Simulation summary

gaseous LaI2(OH)⁻, doublet, anion of: hydroxodiiodolanthanum by ωB97X-D3(BJ) -> charge on the La atom from Hirshfeld population analysis (HPA) 0.19 e, partial charge per I atom (Hirshfeld) -0.42 e, q_Hirshfeld(OH) -0.36 e, Hirshfeld ρs(La) 0.94, Hirshfeld atomic spin population of each I 0.02, spin population (Hirshfeld) of the hydroxido ligand 0.01
sinoite (Si2N2O), point defect Sn_Si, net spin 0 μB at charge 0 and 1 μB at charge -1 by DD-r²SCAN (remark: one charge is never the lowest (negative U)) -> offset ΔQ of the potential energy curve minima for charge states 0 and -1 4.69 amu^½ Å, largest atomic displacement between the 0 and -1 charge states 0.61 angstrom
HCl adsorbed on Ni-terminated δ-Ni2Si(100) (axes b < a < c) by rev-vdW-DF2 (remark: some starts fell apart, so it may be short-lived) -> change in zero-point vibrational energy (ZPVE) upon adsorption 0.04 eV, q_ads (Bader) 0.05 e, work-function difference between the surface with and without the adsorbate, one adsorbate per 1.05 nm² -0.55 eV, highest harmonic vibrational frequency of the adsorbate 2747 cm-1
HfSiO4 in the amorphous state, reaction Hf-O + H2O → Hf-OH + H-O of one molecule with one Hf-O bond, at one 2.24 Å bond picked as typical, with the attacked Hf bonded to 6 O, and the leaving O to 1 Si and 2 Hf at angles of 104° and 127° to the bond by transition-state theory on r²SCAN+rVV10 (remark: not checked against measurements; a learned potential made the glass; other bonds change too; may be several orders of magnitude too high; the search is unsure in glasses with a metal; the attacked bond doesn't fully break; no tunnelling or back reaction) -> log₁₀ of the pseudo-first-order rate constant per bond in s⁻¹, in equilibrium with gas at 1 bar and 25 °C -5.5
gas-phase dissociation Hf(NMe2)(OMe) → Hf(NMe2) + OCH3 by PBE0-D3(BJ)//ωB97X-D3(BJ) (remark: not checked against measurements) -> 0 K bond dissociation energy 4.96 eV
hydroxylated m-ZrO2(-111) with 4.5 × 10¹⁴ bridging OH/cm², reaction [C4H10O3P]H* + MoO2Cl2 → [C4H10O3P]MoO2Cl* + HCl at a full inhibitor layer of butylphosphonic acid (bound by BuPO3H2 + OH* → PC4H10O3* + H2O; 4.5 per nm²), 1.33 nm² cell, gas at 10 Pa by transition-state theory on r²SCAN+rVV10 (remark: not checked against measurements; an unconfirmed saddle; the reference layer relaxed to a lower form; with estimated vibrations) -> activation energy of the reaction from the adsorbed state, from the local Arrhenius slope at 400 °C 0.67 eV, log10 of the prefactor of the reaction from the adsorbed state in s⁻¹ at 400 °C 12.4, log10 of the surface reaction rate constant relative to the adsorbed state, k in s⁻¹, T = 400 °C 7.4, base-10 logarithm of the reactive sticking coefficient, 400 °C -6.2
amorphous HfO2 with 6.7 OH per nm², reaction O-H* + Hf(NMe2)4 → O-Hf(NMe2)3* + HNMe2 (Hf(NMe2)4 = tetrakis(dimethylamido)hafnium) at a full inhibitor layer of 2,2,6,6-tetramethyl-3,5-heptanedione (enol) (bound by Hthd + OH* → C11H19O2* + H2O; 1.7 per nm²), 1.19 nm² cell, gas at 10 Pa by transition-state theory on optB88-vdW//r²SCAN+rVV10 (remark: not checked against measurements; a surface atom is drawn up, over an unknown barrier; an unconfirmed saddle; one patch of a glass that a learned potential made; with estimated vibrations) -> activation energy of the reaction from the adsorbed state, from the local Arrhenius slope at 250 °C 1.86 eV, log10 of the surface reaction rate constant relative to the adsorbed state, k in s⁻¹, T = 250 °C -8.0, base-10 logarithm of the reverse rate coefficient in s⁻¹ at 250 °C 8.8, base-10 logarithm of the reactive sticking coefficient, 250 °C -19.4
alpha-quartz SiO2 in P3_221, point defect Ag_Si, charge -2, spin 1/2, about C2 symmetry, nucleus: Si with 4 O at 1.59 to 1.62 Å, 6.23 Å from the atom with the most spin, mean of 2 alike by r²SCAN on HSE06 geometries (remark: the isotropic part lacks core polarization) -> isotropic part of the ²⁹Si hyperfine tensor -1.16 MHz, anisotropic ²⁹Si hyperfine constant b (A∥ = a + 2b) -0.15 MHz
Ir(CH2CHCHCH2)Cp/H2O2 thermal ALD process for Ir on Ir(111), doses: 10 Pa for 2 s then 100 Pa for 10 s, with 5 s purges by a mean-field microkinetic model on rev-vdW-DF2 (worse than guessing on published processes) (remark: this model missed its lab check; the model has no sink for the precursor's carbon, so any that stays limits growth; no growth of Ir, with solid C favoured; that may be false, as this functional puts deposition too far uphill) -> net Ir deposition per ALD cycle at 100 °C 0.00 atoms/nm², net Ir deposition per ALD cycle at 200 °C 0.00 atoms/nm²
aqueous Ti-O scission with H3PO4 as the etching species (Ti(OH)3-OTi(OH)3 cluster for TiO2), 3 further explicit waters, etchant at 1 mol/L, an alternative to the lowest path found, a path on which the metal first binds the new group by ωB97M-V/SMD//B3LYP-D4 (remark: this method missed its lab check; the metal has fewer neighbors than in many solids, so may react far more easily than its film; the metal may hold too few waters; ωB97M-V's barriers on metals are below measured ones; forms with a further bridge, which can be much lower, were left out) -> ΔG‡(25 °C, largest rise from reactants or any earlier minimum) 52.3 kJ mol⁻¹
amorphous Si3N4 with 4.3 NH2 and 4.3 NH per nm², bis(tert-butylimido)bis(dimethylamido)molybdenum adsorbed on a full inhibitor layer of acetylacetone (enol) (bound by Hacac + NH2* → C5H7O2* + NH3; 3.4 per nm²), 1.16 nm² cell by ωB97M-V//r²SCAN+rVV10 (remark: not checked against measurements; crowded by its periodic images; one patch of a glass that a learned potential made; the slab has a lower form) -> energy of molecular adsorption, with negative values meaning bound -0.98 eV
BN in F-43m, point defect As_B by hybrid DFT (HSE06) -> nearest-neighbor As-N distance (charge state +2) 1.73 angstrom, displacement of As from the lattice site in charge state +2 0.00 angstrom, nearest-neighbor As-N distance (charge state +1) 1.77 angstrom, displacement of As from the lattice site in charge state +1 0.21 angstrom, nearest-neighbor As-N distance (charge state 0) 1.80 angstrom, displacement of As from the lattice site in charge state 0 0.36 angstrom
OH-terminated amorphous Al2O3 (7.2 OH nm⁻²), reaction O-H* + Ru(EtCp)2 → O-Ru(EtCp)* + EtCpH (Ru(EtCp)2 = bis(ethylcyclopentadienyl)ruthenium) at a full inhibitor layer of aniline (bound by aniline + OH* → C6H6N* + H2O; 4.5 per nm²), less one molecule per cell,, 1.11 nm² cell, gas at 10 Pa by transition-state theory on optB88-vdW//r²SCAN+rVV10 (remark: not checked against measurements; a surface atom is drawn up, over an unknown barrier; crowded by its periodic images; from a constrained structure, not a true saddle; one patch of a glass that a learned potential made; the final products' energy is unknown; the slab has a lower form; with estimated vibrations) -> base-10 logarithm of the per-site net rate in s⁻¹ at 150 °C, assuming no competing reactions -44.3, base-10 logarithm of the per-site net rate in s⁻¹ at 250 °C, assuming no competing reactions -36.3, base-10 logarithm of the per-site net rate in s⁻¹ at 350 °C, assuming no competing reactions -30.9
polar orthorhombic (Pca21) Hf0.5Zr0.5O2 with Ti on 6.25% of the cation sites, clamped to the polar phase's (001) plane at -1% biaxial strain, in its own lowest orientation, one quasi-random Hf15Zr15Ti2O64 cell by DFT-PBEsol (remark: not checked against measurements) -> calculated bandgap energy (counting any defect levels) 3.04 eV
reaction CuI* + Zn* → ZnI* + Cu* on Cu(111) by harmonic transition-state theory on rev-vdW-DF2 (remark: this method missed its lab check on barriers; no saddle, and the path may rise further) -> log10 of the forward rate coefficient in s⁻¹ per surface site at 200 °C, for unit coverages of the reactants 10.6, log10 of the forward rate coefficient in s⁻¹ per surface site at 300 °C, for unit coverages of the reactants 11.1, log10 of the forward rate coefficient in s⁻¹ per surface site at 400 °C, for unit coverages of the reactants 11.4, log10(k_rev/s⁻¹) at 300 °C, per site at unit coverages 13.1
otherwise clean Si(001)-2×1 in which one Ga atom replaces the first atom's dimer partner, reaction H* + H* → H2(g) (recombinative desorption) at neighbouring atoms of two dimers in one row (Si-H and Si-H), 2.36 nm² cell by r²SCAN+rVV10 (remark: this method missed its lab check on barriers; a bare dimer is flat rather than buckled in some state) -> ΔE‡ 2.24 eV, reverse reaction barrier relative to the adsorbed product state 0.10 eV